First-principles data

| Crystal | Symmetry | Case | Method | Remark | Result |
|---|---|---|---|---|---|
| 4H-SiC | P63mc | interstitial Ag, net spin 0 μB at charge +1 and 1 μB at charge 0 | r2SCAN + one-dimensional multiphonon theory with HSE06 coupling | one charge is never the lowest (negative U); one vibration describes it poorly; from an extrapolated curve; other routes probably dominate; such values missed their lab check badly, and real capture can be far faster | direct NMP electron capture cross section, 300 K, charge state +1 8.7e-17 cm² |
| F⁻ formation from gaseous CH₂F by electron-induced ion-pair dissociation, leaving CH₂⁺ | - | - | r2SCAN-D4//ωB97X-D3(BJ) | not checked against measurements | thermochemical threshold Eth(0 K) 12.40 eV |
| CF₃ adsorption complex on clean W(110) | - | associative (non-dissociative) adsorption at 0.88 nm⁻² | rev-vdW-DF2 | at best metastable, as a reacted form is lower in r2SCAN+rVV10 | length of the shortest adsorbate-to-surface C-W bond 2.22 Å |
| diamond cubic Si | Fd-3m | vacancy of Si next to interstitial Li, charge +1, spin 1, about Cs symmetry, nucleus: Si with 4 Si at 2.35 to 2.36 Å, 3.66 Å from the atom with the most spin, mean of 2 alike | HSE06 | - | local spin population from Voronoi analysis 0.035 electrons; atomic s spin population ρs (PAW sphere) 0.002 electrons; p contribution to the site's PAW-sphere spin magnetisation 0.014 electrons; d contribution to the site's PAW-sphere spin magnetisation 0.002 electrons |
| single Zn atom on free-standing ML 1H-WSe₂ with an in-plane Se divacancy, both vacancies in the top face at adjacent sites | - | - | rev-vdW-DF2 on r2SCAN+rVV10 geometries | not checked against measurements | crossing barrier from the upper face to the lower face, with the landed adatom as initial state 2.96 eV; penetration barrier from below, relative to the landing site 2.62 eV; through-sheet diffusion barrier from the deepest site 2.89 eV |
| neutral Ca atom interacting with a neutral Te atom in vacuum | - | state: lowest found, energy reference: free atoms | scalar-relativistic LDA | not checked against measurements | interaction potential at an internuclear distance of 0.6 Å 1026.0 eV; interaction potential at an internuclear distance of 0.7 Å 607.9 eV; interaction potential at an internuclear distance of 0.8 Å 384.8 eV; interaction potential at an internuclear distance of 0.9 Å 254.9 eV; interaction potential at an internuclear distance of 1 Å 173.4 eV; interaction potential at an internuclear distance of 1.1 Å 118.7 eV |
| Mo(110), with half a layer of O in threefold hollows (2×1) | - | C atom (in C2H6N; bonded to 3 H and N; one of 2 alike) of reacted Hf(NMe2)4 (split into C6H18HfN3 (on Mo and O) and C2H6N (on Mo)), coverage 0.89 per nm² | r2SCAN+rVV10 | other products may be lower | shortest C–H bond length 1.09 Å; maximum bond distance r_max(C–H) 1.10 Å; length of the C–N bond 1.47 Å; vertical offset Δz from the highest non-H atom of the pre-adsorption surface 1.7 Å |
| the gas-phase reaction W(iBu)Cl5 → WCl5 + iBu | - | - | a collision-limit estimate on r2SCAN-D4//PBE0-D3(BJ) | not checked against measurements; spin-orbit coupling is treated only roughly; at the collision or kT/h limit | upper-bound log10 k(p→∞) at 400 °C, with k in s⁻¹ 13.1 |
| Br⁻ production by DEA to gas-phase SbClBr₂ with SbClBr as the neutral fragment | - | - | ωB97M-V//ωB97X-D3(BJ) | not checked against measurements | thermochemical threshold Eth(0 K) -0.57 eV |
| monoclinic hafnium oxide | - | Va_{O}, charge +1, spin 1/2, on the O site with 3 Hf at a mean 2.08 Å, about C1 symmetry, nucleus: Hf with 6 O at 2.03 to 2.22 Å, with the most spin | r2SCAN on HSE06 geometries | hardly checked against measurements for such a metal; the orbital term is left out, and may be large; the isotropic part lacks core polarization | isotropic component of the ¹⁷⁷Hf hyperfine tensor 146 MHz; dipolar ¹⁷⁷Hf hyperfine coupling constant T (A∥ = a_iso + 2T) 11.9 MHz |
| shorted metal-ferroelectric-metal structure of Pca2_1 HfO₂(111) with N-terminated MoN(0001) as top and bottom electrodes | - | 6 cation layers, mismatch taken up by straining the NiAs-type MoN, abrupt interfaces, no domain walls, P = 0 taken at cubic fluorite | r2SCAN+rVV10 | not checked against measurements; the electrode is strained by up to 5.9%; an electrode reconstructed | out-of-plane electric field in the film (negative when opposite to the polarization) -1.7 MV/cm |
| the gas-phase dissociative ionization e⁻ + PdOBr → PdO⁺ + Br + 2 e⁻ | - | - | PBE0-D3(BJ)//ωB97X-D3(BJ) | not checked against measurements | thermochemical threshold Eth(0 K) 11.49 eV |
| a bilayer of MoSSe (S-Mo-Se from the bottom) midway between AbA BcB and AbA CaC stacking | - | sites lettered from the bottom, anions in capitals | optB86b-vdW | not checked against measurements; sensitive to the choice of valence shells | ΔE relative to AbA BcB stacking 19.81 meV per unit cell; van der Waals gap (distance between facing atomic planes) 3.218 Å |
| gas-phase reaction SiH2Br2 → SiBr2 + H2 | - | - | r2SCAN+rVV10//PBE0-D3(BJ) | the same calculation in ωB97M-V missed its lab check on main-group barriers | Eyring activation enthalpy at 298 K (single step) 273.3 kJ mol⁻¹ |
| AlN(0001), with NH2 on three in four of the top Al atoms and NH3 on the rest | - | reaction N-H* + HfCp(NMe2)3 → N-Hf(C5H5)(NMe2)2* + HNMe2 (HfCp(NMe2)3 = (cyclopentadienyl)tris(dimethylamido)hafnium), 1.00 nm² cell, gas at 10 Pa | transition-state theory on r2SCAN+rVV10 | this method missed its lab check on sticking probabilities; an upper limit; the final products' energy is unknown; the polar slab has an unscreened field; the product isn't quite the equation's | log10 of the net turnover frequency in s⁻¹ at 150 °C, neglecting competing reactions -20.9; log10 of the net turnover frequency in s⁻¹ at 250 °C, neglecting competing reactions -17.7; log10 of the net turnover frequency in s⁻¹ at 350 °C, neglecting competing reactions -15.6; log10 of the net turnover frequency in s⁻¹ at 450 °C, neglecting competing reactions -14.0 |
| amorphous InGaZnO4 of low density (5.53 g/cm³) | - | O atom (bonded to 2 In, 1 Ga and 1 Zn at 1.85 to 2.32 Å), defect-free, quenched sample 5 | r²SCAN | such values missed their lab check; a learned potential made the glass; the sign means little, as η is near 1 | NQCC C_Q for ¹⁷O 2.33 MHz; quadrupole asymmetry parameter η 0.95 |
| CuAl₂ (copper dialuminide) | I4/mcm, No. 140 | freestanding [110]-oriented nanowire, 1.48 nm in diameter,, wire stoichiometry Al₆₈Cu₃₄, 102 atoms in the 1D unit cell, temperature 300 K, axial current flow | PBEsol on rescaled r2SCAN geometries | not checked against measurements; the k-mesh may miscount a channel | ballistic conductance at -0.2 eV relative to the Fermi level 8.99 G₀; ballistic conductance at -0.1 eV relative to the Fermi level 11.4 G₀; ballistic conductance at +0.1 eV relative to the Fermi level 11.2 G₀; ballistic conductance at +0.2 eV relative to the Fermi level 11.3 G₀ |
| Pca2_1 HfO₂:Sn with 6.25% Sn on the cation sublattice and 1.56% uncompensated O vacancies on the O sublattice | - | zero stress, one Hf₃₀Sn₂O₆₃ special quasirandom structure (SQS) | r²SCAN | not checked against measurements | tr(ε^S)/3 (static, relative) 22.2; average high-frequency dielectric constant ε∞ 4.80; εaa(0) at fixed strain, a being the long axis 19.5; static dielectric constant along b at fixed strain 23.7; ε33^S (static, polar axis c) 23.4 |
| gaseous SH(NEtMe) | - | name: (ethylmethylamido)hydridosulfur | ωB97M-V//ωB97X-D3(BJ) | - | proportion of S 3p character in the extra electron's orbital at the fragmented anion geometry 93 %; root-mean-square radius of the orbital occupied by the excess electron in the dissociated anion 1.6 Å |
| R-type MoS₂ homobilayer with AbA AbA stacking | - | bottom-up stacking notation, uppercase anions | r2SCAN+rVV10 | not checked against measurements | ΔE relative to AbA BcB stacking 68.29 meV per unit cell; van der Waals gap (distance between facing atomic planes) 3.715 Å |
| the aqueous cleavage of the Si-H bond of SiH(GeH3)F-H (a cluster model of SiGe) by OH⁻ | - | 3 further explicit waters, etchant at 1 mol/L, associative path | r2SCAN-D4/SMD//B3LYP-D4 | this method missed its lab check; no saddle was found, so a constrained structure stands in for it | relative free energy of TS2 at 25 °C (Si-H cleavage, separated reactants taken as zero) 20.8 kJ mol⁻¹ |
| TaSi2 | P6222 | interstitial B | r²SCAN | not checked against measurements | relative formation energy of B (most stable site = 0) under extreme Ta-rich conditions, at which a native defect forms at no energy cost 1.25 eV; relative formation energy of B (most stable site = 0) under extreme Si-rich conditions, at which a native defect forms at no energy cost 0.00 eV; defect formation energy relative to the lowest-energy B site, with chemical potentials halfway between their extremes 0.21 eV |
| amorphous InGaZnO_x (In/Ga/Zn molar ratio 1/1/2) | - | metal atom (of those within 4 Å) whose 1s level changes most at an O vacancy (charge +2) | LAK ΔSCF on r2SCAN geometries | not checked against measurements; a learned potential made the glass; without the cell's charged background, about 0.2 eV higher per unit of positive charge; most sites include a lasting rearrangement of the glass | mean In 3d core-level binding-energy shift over 6 In sites (relative to the In mean in the defect-free film) 0.12 eV; min. ΔBE(In 3d) (6 In sites, vs. mean In BE of the defect-free film) -0.49 eV; Eb(In 3d, highest of 6 In sites) − Eb(In 3d, defect-free film mean) 0.43 eV |
| gas-phase ion-pair formation e⁻ + SiH3(nPr) → SiH2(nPr)⁺ + H⁻ + e⁻ | - | - | CCSD(T)//ωB97X-D3(BJ) | not checked against measurements | thermochemical threshold Eth(0 K) 10.16 eV |
| Co(CO)₃(NO) on Co/Si-terminated CoSi(100) with 6.8 preadsorbed Cl atoms/nm² | - | in-plane cell area 1.17 nm² | rev-vdW-DF2 | the surface itself rearranges; a bond is so stretched that an adsorbate may be little more than its pieces; the layer rearranges into a higher form than its reference, and a lower one may exist | d(Co_ads–Si_surf), shortest 2.40 Å; minimum Co(ads)-Co(surf) bond distance 2.53 Å; d(C_ads–Co_surf), shortest 1.78 Å; d(N_ads–Si_surf), shortest 1.85 Å; d(N_ads–Co_surf), shortest 1.87 Å; d(O_ads–Si_surf), shortest 1.72 Å |
| amorphous InGaZnO_x (In/Ga/Zn molar ratio 5/1/3) | - | O atom (bonded to 3 In and 1 Zn; to 3 In without the defect; 2.53 Å from the defect) at interstitial H (charge -1; as H on metal; nearest metals In at 2.0 Å, In at 2.1 Å, In at 2.3 Å, Zn at 2.8 Å and Ga at 3.4 Å) | LAK on r2SCAN geometries | such values missed their lab check; a learned potential made the glass; usually not the lowest form at this charge; the sign means little, as η is near 1 | NQCC C_Q for ¹⁷O 3.13 MHz |
| anatase TiO₂:Lu (2 Lu replacing Ti, 1 O vacancy, 16-formula-unit cell) | - | stress-free P1 structure, lowest-energy arrangement identified | r2SCAN+rVV10 | not checked against measurements | mean bond distance around Lu 2.151 Å; smallest nearest-neighbor distance around Lu 2.060 Å; effective co-ordination number of lutetium 5.7; maximum displacement d_max of Lu from its ideal site 0.06 Å; mean bond distance around Ti 1.934 Å; smallest nearest-neighbor distance around Ti 1.809 Å |
| a-WO₃ surface (4.1 OH nm⁻²) representing the native oxide of tungsten | - | tetraisopropoxohafnium adsorbed, A = 1.46 nm² per cell | transition-state theory on r2SCAN+rVV10 | not checked against measurements; one patch of a glass that a learned potential made | Arrhenius activation energy Ea,des for desorption of the intact molecule, T = 250 °C 2.32 eV; log10 of the pre-exponential factor for molecular desorption in s⁻¹ at 250 °C 23.0; log10[k_des,mol (s⁻¹)] at 150 °C -4.6; log10[k_des,mol (s⁻¹)] at 250 °C 0.7; log10[k_des,mol (s⁻¹)] at 350 °C 4.3; log10[k_des,mol (s⁻¹)] at 450 °C 6.8 |
| CrO₂Cl₂ adsorbed on silanol-terminated α-cristobalite SiO₂(101), 4.9 single (non-geminal) silanols per nm² | - | associative (non-dissociative) adsorption at 0.61 nm⁻² | r2SCAN+rVV10 | - | closest H···O hydrogen-bonding contact, surface O-H as donor 2.10 Å; largest adsorption-induced change in Cr-O bond length 0.010 Å; largest adsorption-induced change in Cr-Cl bond length -0.006 Å |
| Zr₂Al | I4/mcm, No. 140 | DFT-r2SCAN optimised crystal structure | PBEsol | - | average Fermi velocity 3.38 ×10⁵ m/s |
| Br⁻ production by DEA to gas-phase ScBr₂(NH₂) with ScBr(NH₂) as the neutral fragment | - | - | ωB97M-V//ωB97X-D3(BJ) | not checked against measurements | thermochemical threshold Eth(0 K) 1.36 eV |
| gas-phase reaction LaCl2(OSiMe3) → LaCl2 + OSiMe3 | - | - | a collision-limit estimate on ωB97M-V//PBE0-D3(BJ) | not checked against measurements | upper-bound log10 k(p→∞) at 200 °C, with k in s⁻¹ -43.9; upper-bound log10 k(p→∞) at 300 °C, with k in s⁻¹ -32.9; upper-bound log10 k(p→∞) at 400 °C, with k in s⁻¹ -25.1 |